Simulation summary

- In<sub>3</sub>Ga<sub>2</sub>As<sub>2</sub>Sb<sub>3</sub> (space group No. 160): PET-MAD-S 1.6+D3(BJ) (machine-learned potential) shear modulus (VRH average) 26.21 GPa, modulus of elasticity (Hill average) 67.17 GPa, single-crystal elastic constant C11 89.82 GPa, single-crystal elastic constant C12 33.83 GPa, single-crystal elastic constant C13 27.80 GPa, single-crystal elastic constant C33 102.1 GPa
- AgSbF<sub>4</sub> (space group No. 123): PBEsol+D4 shear modulus (VRH average) 25.36 GPa, modulus of elasticity (Hill average) 69.31 GPa, single-crystal elastic constant C11 139.8 GPa, single-crystal elastic constant C12 76.43 GPa, single-crystal elastic constant C13 59.63 GPa
- Pd<sub>3</sub>AgCu<sub>2</sub> (space group No. 164): EAM (force field) shear modulus (VRH average) 41.42 GPa, modulus of elasticity (Hill average) 114.1 GPa, single-crystal elastic constant C11 230.8 GPa, single-crystal elastic constant C12 130.9 GPa, single-crystal elastic constant C13 109.2 GPa, single-crystal elastic constant C33 234.8 GPa
- TaIrSi (space group No. 216): DFT-PBEsol shear modulus (VRH average) 89.06 GPa, modulus of elasticity (Hill average) 236.5 GPa, single-crystal elastic constant C11 315.2 GPa, single-crystal elastic constant C12 185.8 GPa, single-crystal elastic constant C44 110.3 GPa
- CoCuAl<sub>2</sub> (space group No. 67): PET-OMat-S (machine-learned potential) shear modulus (VRH average) 75.21 GPa, modulus of elasticity (Hill average) 191.9 GPa, Poisson's ratio ν<sub>H</sub> in the Hill approximation 0.276, longitudinal wave velocity of the polycrystalline aggregate 6.446 km/s, aggregate shear-wave velocity V<sub>S</sub> 3.586 km/s, Debye characteristic temperature from elastic data 512.0 K
- Ti<sub>3</sub>Mo (space group No. 63): PET-OMAD-S (machine-learned potential) shear modulus (VRH average) 24.68 GPa, modulus of elasticity (Hill average) 69.41 GPa, Poisson's ratio ν<sub>H</sub> in the Hill approximation 0.406, longitudinal wave velocity of the polycrystalline aggregate 4.999 km/s, aggregate shear-wave velocity V<sub>S</sub> 1.986 km/s, Debye characteristic temperature from elastic data 266.5 K; vs experiment: Ti0.75Mo0.25 (alloy, bcc (β), Im-3m): Debye temperature = 320 K (calorimetric, low-temperature specific heat)
- ScY<sub>2</sub>N<sub>3</sub> (space group No. 71): DFT-PBEsol shear modulus (VRH average) 134.5 GPa, modulus of elasticity (Hill average) 323.3 GPa, Poisson's ratio ν<sub>H</sub> in the Hill approximation 0.202, longitudinal wave velocity of the polycrystalline aggregate 8.080 km/s, aggregate shear-wave velocity V<sub>S</sub> 4.938 km/s, Debye characteristic temperature from elastic data 685.4 K
- W3Te4 (space group P63/m): PET-MAD-S 1.6 (machine-learned potential) shear modulus (VRH average) 40.09 GPa, modulus of elasticity (Hill average) 98.72 GPa, single-crystal elastic constant C11 109.8 GPa, single-crystal elastic constant C12 41.80 GPa, single-crystal elastic constant C13 26.61 GPa, single-crystal elastic constant C33 142.4 GPa